At the hybrid DFT (HSE06) level, chalcopyrite CuAlS2 (space group I-42d) shows a theoretical E$_g$ (direct) of 3.16 eV. When CuAlS2 (I-42d) is measured, the band gap is 3.49 eV (chalcopyrite, 300 K, direct, electroreflectance).
According to PBE0, ordered Ba$_{0.5}$Ca$_{0.5}$O$_2$ (space group P$\bar{1}$) has a theoretical E$_g$ (direct) of 5.41 eV, a theoretical density of 4.42 g/cm³ and a formation energy with respect to competing phases of 68 meV per atom.
At the hybrid DFT (HSE06) level, Sn$_{17}$Te$_7$S$_{24}$Cl$_{20}$ (space group P1) shows a theoretical E$_g$ (direct) of 0.38 eV.
At the r2SCANh level, Si$_2$C (space group P4$_3$2$_1$2) shows a theoretical E$_g$ (direct) of 2.52 eV, a theoretical density of 3.03 g/cm³ and a formation energy with respect to competing phases of 478 meV per atom.
According to r2SCAN+rVV10, CuGaSi2As4 (space group I-4) has a theoretical E$_g$ (direct) of 0.90 eV.
According to PBE0, Mg$_2$Ti$_3$O$_8$ (space group P$\bar{1}$) has a theoretical E$_g$ (direct) of 5.78 eV, a theoretical density of 3.89 g/cm³ and a formation energy with respect to competing phases of 33 meV per atom.
According to hybrid DFT (HSE06), Sr2SnAsF3 (space group P3m1) has a theoretical E$_g$ (direct) of 2.40 eV.
According to hybrid DFT (HSE06), Ca$_3$Cr$_2$Si$_3$O$_{12}$ (space group Ia$\bar{3}$d) has a theoretical E$_g$ (direct) of 5.37 eV.
At the hybrid DFT (HSE06) level, CsBeB$_3$O$_6$ (space group Pna2$_1$) shows a theoretical E$_g$ (direct) of 7.21 eV.
According to r2SCANh, cubic double perovskite Ba$_2$MgWO$_6$ has a theoretical E$_g$ (direct) of 4.23 eV, a theoretical density of 7.24 g/cm³ and a formation energy with respect to competing phases of -53 meV per atom.
According to hybrid DFT (HSE06), BaSrHgGe (space group F$\bar{4}$3m) has a theoretical E$_g$ (direct) of 0.64 eV.
According to DFT (r2SCAN), ZnGaON (space group R3m) has a theoretical E$_g$ (direct) of 1.56 eV.
At the hybrid DFT (HSE06) level, Sr$_3$BN$_3$ (space group P4/mmm) shows a theoretical E$_g$ (direct) of 1.34 eV.
According to hybrid DFT (HSE06), Rb$_2$CuVO$_4$ (space group Pmn2$_1$) has a theoretical E$_g$ (direct) of 4.46 eV, a theoretical density of 3.06 g/cm³ and a formation energy with respect to competing phases of 52 meV per atom.
At the hybrid DFT (HSE06) level, ordered In$_{0.75}$Al$_{0.25}$As (space group P$\bar{4}$3m) shows a theoretical E$_g$ (direct) of 1.04 eV.
At the HSE06+D3 level, GaTeI (space group Pnnm) shows a theoretical E$_g$ (direct) of 2.43 eV, a theoretical density of 5.48 g/cm³ and a formation energy with respect to competing phases of -28 meV per atom. When GaTeI (phase not stated) is measured, the density is 4.75 g/cm³.
According to HSE06+D3, CsZnInAs$_2$ (space group Pnma) has a theoretical E$_g$ (direct) of 0.81 eV, a theoretical density of 6.01 g/cm³ and a formation energy with respect to competing phases of -28 meV per atom.
At the hybrid DFT (HSE06) level, Li$_4$Al$_3$Ti$_3$Nb$_5$O$_{25}$ (space group Cm) shows a theoretical E$_g$ (direct) of 3.22 eV.
According to hybrid DFT (HSE06), Pb$_2$GeTeSe$_2$ (space group P3m1) has a theoretical E$_g$ (direct) of 0.89 eV.
At the hybrid DFT (HSE06) level, ZnBeTeSe (space group R3m) shows a theoretical E$_g$ (direct) of 2.47 eV.
According to r2SCAN+rVV10, wurtzite BeS (space group P63mc) has a theoretical E$_g$ (direct) of 5.60 eV.
According to HSE06+D3, NF3 (space group R3m) has a theoretical E$_g$ (direct) of 9.32 eV, a theoretical density of 1.67 g/cm³ and a formation energy with respect to competing phases of -474 meV per atom.
According to hybrid DFT (HSE06), NbVO$_5$ (space group Pnma) has a theoretical E$_g$ (direct) of 3.31 eV.
At the hybrid DFT (HSE06) level, Te$_4$S (space group C2) shows a theoretical E$_g$ (direct) of 1.14 eV.